Simulation summary

formula & space group & system & functional & remark & result \\
\hline
β-Ga$_2$O$_3$ & - & C–vacancy complex (C$_{\mathrm{O}}$–V$_{\mathrm{O}}$), charge 0, on the Ga site with 4 O at 1.84 to 1.87 Å, the O site with 3 Ga at 1.84 to 1.94 Å and the O site with 4 Ga at 1.87 to 2.07 Å, atom: Ga with 1 C at 1.92 Å and 4 O at 1.93 to 2.15 Å, 1.9 Å from the defect & HSE06 ΔSCF on r2SCAN geometries & such values missed their lab check, which had only other elements & Ga 2p core-level shift relative to the same site in the perfect crystal -0.60 eV; Ga 2p binding energy minus its site-averaged value in the defect-free lattice -0.64 eV \\
amorphous In-Ga-Zn oxide (In:Ga:Zn = 1:1:2) & - & O atom (neighbours Ga at 1.82 Å (which has 4 O), Zn at 1.89 Å (4 O), Zn at 1.92 Å (3 O); 2.69 Å from the defect) at interstitial H (charge 0; as H on metal; nearest metals Zn at 1.6 Å, Zn at 2.1 Å, Zn at 2.8 Å, Zn at 3.2 Å and In at 3.3 Å) & r2SCAN meta-GGA & a learned potential made the glass; the structure isn't a minimum in HSE06; this form is never the stable one in HSE06 & Fermi contact coupling A$_{iso}$ of ¹⁷O -45.8 MHz; principal ¹⁷O hyperfine coupling constant of smallest magnitude -32.9 MHz; intermediate-magnitude principal value of the ¹⁷O hyperfine tensor -33.0 MHz; largest-magnitude principal value of the ¹⁷O hyperfine tensor -71.3 MHz \\
polar orthorhombic (Pca21) Hf0.5Zr0.5O2 with Ti on 6.25% of the cation sites & - & (111) film at +2% biaxial strain, one quasi-random Hf15Zr15Ti2O64 cell, uniform polarization reversal with oxygen crossing the cation planes, through Pbcm & r2SCAN meta-GGA & not checked against measurements & ferroelectric switching energy barrier 174.5 meV per formula unit; E$_{reversed}$ − E$_{initial}$ (dopants fixed in place) 4.9 meV per formula unit; half of the polarisation reversal 2P_s along the c-axis 76.7 μC cm⁻² \\
step in which adsorbed CH$_2$NC(CH$_3$)NC and adsorbed O react to give adsorbed CHNC(CH$_3$)NC and adsorbed OH on Ru(0001) & - & - & harmonic transition-state theory on RPBE//rev-vdW-DF2 & - & log10 of the forward rate constant in site⁻¹ s⁻¹ at 200 °C and unit coverages 0.5; log10 of the forward rate constant in site⁻¹ s⁻¹ at 300 °C and unit coverages 2.7; log10 of the forward rate constant in site⁻¹ s⁻¹ at 400 °C and unit coverages 4.2; common logarithm of the rate constant of the back reaction in s⁻¹ per site, at 300 °C and unit coverages 5.6 \\
surface decomposition of CH$_2$OH* to HCHO* + H* on the Al termination of Al$_3$Ti(110) & - & - & rev-vdW-DF2 & this method missed its lab check & E$_{TS}$ − E$_{IS}$, with the adsorbed reactant as initial state 0.62 eV \\
a-InGaZnO$_4$ (cooling rate 270 K/ps) & - & O atom (bonded to 1 In, 1 Ga and 1 Zn; 3.29 Å from the defect) at interstitial H (charge +1; as a hydroxyl; nearest metals Ga at 2.5 Å, Ga at 2.6 Å, Ga at 2.7 Å, In at 2.8 Å and Zn at 2.8 Å) & r2SCAN meta-GGA & such values missed their lab check; a learned potential made the glass & ¹⁷O QCC (C_Q) 4.04 MHz; quadrupole asymmetry parameter η 0.81 \\
180° domain wall on the (10$\bar{1}$0) plane in wurtzite AlP & - & zigzag IDB* between domains of opposite polarity & RPA@r2SCAN on r2SCAN+rVV10 geometries & not checked against measurements; in a short cell, with convergence untested & γ$_{DW}$ 218 mJ/m²; domain-wall migration barrier per unit area 468.0 mJ/m² \\
adsorbed AlH$_2$F on Al/Rh-terminated RhAl(110) & - & - & detailed balance with unit sticking on optB88-vdW//rev-vdW-DF2 & the same calculation in rev-vdW-DF2 missed its lab check on binding energies & log₁₀ of the desorption rate coefficient in s⁻¹ at 200 °C -14.1; log₁₀ of the desorption rate coefficient in s⁻¹ at 300 °C -8.9; log₁₀ of the desorption rate coefficient in s⁻¹ at 400 °C -5.3 \\
wurtzite GaN & P63mc & N on Ga's site, charge +1, C3v symmetry, local vibrational mode: the highest of 5, 2-fold degenerate & r2SCAN meta-GGA & may lie within the host's longitudinal optical band & harmonic wavenumber ν̃ 772 cm^-1; harmonic frequency from the reduced set of displacements used to compare functionals 776 cm^-1; harmonic wavenumber after ¹⁴N → ¹⁵N isotopic substitution at the defect N atom 762 cm^-1 \\
amorphous Al2O3 with 7.2 OH per nm² & - & reaction O-H* + MoCl5 → O-MoCl4* + HCl at a full inhibitor layer of methanethiol (bound by MeSH + OH* → CH3S* + H2O; 4.5 per nm²), 1.11 nm² cell, gas at 10 Pa & transition-state theory on r2SCAN+rVV10 & not checked against measurements; one patch of a glass that a learned potential made; the slab has a lower form; with estimated vibrations & log₁₀ of the Arrhenius prefactor for the surface reaction starting from the adsorbed state, in s⁻¹, at 400 °C 13.2; log10 of the surface reaction rate constant relative to the adsorbed state, k in s⁻¹, T = 400 °C -2.8 \\
MgO & - & Cr incorporated on the Mg sublattice, 1 × 10^20 defects per cm^3, each with charge +1 and 3 unpaired electrons, no phonon scattering by free carriers & HSE06 (partly with r2SCAN force constants) + T-matrix and Boltzmann transport & the same calculation in r2SCAN missed its lab check on dopants that give free carriers; leaves out scattering by the defect's spin or reorientation & κ$_{lat}$ at room temperature with the defects modeled as pure mass disorder 48.5 W m-1 K-1 \\
bare W(110) & - & (2,4-dimethylpentadienyl)(ethylcyclopentadienyl)ruthenium adsorbed, 1.13 nm² cell & transition-state theory on optB88-vdW//r2SCAN+rVV10 & not checked against measurements; crowded by its periodic images; the adsorbed molecule has a nearly broken bond & activation energy for molecular desorption from the Arrhenius equation at 250 °C 3.69 eV; log10 of the rate coefficient for molecular desorption in s⁻¹ at 150 °C -23.9; log10 of the rate coefficient for molecular desorption in s⁻¹ at 250 °C -15.5; log10 of the rate coefficient for molecular desorption in s⁻¹ at 350 °C -9.8; log10 of the rate coefficient for molecular desorption in s⁻¹ at 450 °C -5.7 \\
C_i near the SiO$_2$/4H-SiC(11$\bar{2}$0) interface & - & 4.7 Å into the amorphous SiO2 from interface 1, bonded to 2 O + 1 Si at charge +2, bonded to 1 O + 2 Si at charge -2, Fermi level at the VBM of 4H-SiC, against graphite & HISS & one site in one model; not converged with the cell's size; not checked against measurements & defect formation energy in charge state -1 7.52 eV; defect formation energy in charge state -2 11.66 eV \\
w-GaN with 18.8% Zr and 6.25% compensating vacancies on the cation sublattice & - & stress-free, Ga$_{36}$Zr$_9$N$_{48}$ SQS supercell, one configuration & r2SCAN+rVV10 & not checked against measurements & c-axis longitudinal speed of sound under open-circuit conditions 7.07 km s⁻¹ \\
a-InGaZnO (In:Ga:Zn = 2:2:1) & - & Ga atom (neighbours O at 1.79, 1.87, 1.88 and 2.00 Å; nearest metal Ga at 2.84 Å; 3.25 Å from the defect) at interstitial H (charge +1; as a hydroxyl; nearest metals Ga at 2.3 Å, Zn at 2.5 Å, Zn at 2.9 Å, In at 3.0 Å and In at 3.1 Å) & HSE06 on r2SCAN geometries & such values missed their lab check; a learned potential made the glass & ⁷¹Ga C_Q 32.3 MHz; quadrupole asymmetry parameter η 0.84 \\
Ge–Si bond cleavage in Ge(SiH$_3$)F$_2$-SiH$_3$ (a cluster model of SiGe) by HF$_2$⁻ in aqueous solution & - & 1 M etchant, 3 more waters treated explicitly, associative channel & r2SCAN-D4/SMD//B3LYP-D4 & this method missed its lab check; in ωB97M-V/SMD it lies below a neighboring minimum, so is no barrier from that side & free energy at 25 °C of the 5th transition state, with 2 H transfers, taking the separated reactants as zero 111.4 kJ mol⁻¹ \\
the reaction MoCl5* + B* → MoCl4* + BCl* on Mo(321) & - & - & harmonic transition-state theory on r2SCAN+rVV10//rev-vdW-DF2 & the same calculation in rev-vdW-DF2 missed its lab check on barriers; the barrier may be far too high, as the path may not begin at the reactant's lowest pose; further bonds break past the saddle & log10 of the forward rate constant in site⁻¹ s⁻¹ at 200 °C and unit coverages -1.7; log10 of the forward rate constant in site⁻¹ s⁻¹ at 300 °C and unit coverages 0.8; log10 of the forward rate constant in site⁻¹ s⁻¹ at 400 °C and unit coverages 2.5; common logarithm of the rate constant of the back reaction in s⁻¹ per site, at 300 °C and unit coverages -3.5 \\
2H-WSe2 & P63/mmc & interstitial Ru & HSE06 hybrid DFT & a lower state may be missing; less sure for a partly filled d or f shell; this method missed its lab check & donor level (+/0) above E$_v$ 0.63 eV; donor level (+/0) below E$_c$ 0.89 eV; acceptor level (0/-) above E$_v$ 1.09 eV; acceptor level (0/-) below E$_c$ 0.43 eV \\
gaseous Se(iPr)Cl & - & name: chloro(isopropyl)selenium & ωB97M-V//ωB97X-D3(BJ) & not checked against measurements & IP_vert 8.61 eV; adiabatic ionisation energy 8.50 eV; EA_v 0.01 eV; adiabatic EA 1.46 eV; vertical detachment energy of the anion 2.98 eV \\
native oxide of molybdenum, modeled as amorphous MoO$_3$ with 4.1 OH per nm² & - & reaction [C6H6N]* + MoCl5 → Cl* + [C6H6N]MoCl4 at a full inhibitor layer of aniline (bound by aniline + OH* → C6H6N* + H2O; 2.7 per nm²), 1.46 nm² periodic slab model & optB88-vdW//r2SCAN+rVV10 & not checked against measurements; a structure isn't fully relaxed; one patch of a glass that a learned potential made & overall energy change of reaction from isolated reactants to isolated products 0.39 eV \\
gas-phase dissociative electron attachment e⁻ + MePO3H2 → PO(OH)2 + CH3⁻ & - & parent molecule: methylphosphonic acid & r2SCAN-D4//ωB97X-D3(BJ) & not checked against measurements & thermochemical threshold at 0 K 3.74 eV \\
aqueous half-reaction [Ce(NH3)(H2O)8]⁴⁺ + e⁻ ⇌ [Ce(NH3)(H2O)8]³⁺ & - & - & PBE0-D3(BJ)/SMD//B3LYP-D4 with no outer waters and a literature proton hydration energy & the same calculation in ωB97M-V/SMD missed its lab check; the method's mean absolute error on like measurements is 0.38 V & standard electrode potential relative to the standard hydrogen electrode (SHE) 2.62 V \\
a (110) superlattice of rutile TiO2 and SnO2 & - & 2 and 2 cation planes in turn, stress-free, space group P-1, the ideal rutile cell's axes a ≤ b & DFT-LDA & the same calculation in r2SCAN+rVV10 missed its lab check; undoped rutile TiO2 comes out much too soft & soft-mode frequency along the a axis 223 cm^-1; soft-mode frequency along the b axis 219 cm^-1; frequency of the soft mode polarized along c 60 cm^-1; soft-mode dielectric strength normalised to the sum over all polar phonons (E ∥ a) 0.20; Δε$_{soft}$/ε$_{ion}$ along b 0.17; relative contribution of the soft mode to the lattice dielectric constant along c 0.24 \\
(10$\bar{1}$5)[1$\bar{2}$10] symmetric tilt grain boundary of hcp Zr & - & - & r2SCAN + Landauer transport & this method missed its lab check & specific resistance 2.29 fΩ m²; electron reflection coefficient R (mean) 57.4 %; G/A (Landauer) 0.2512 ×10¹⁵ S/m² \\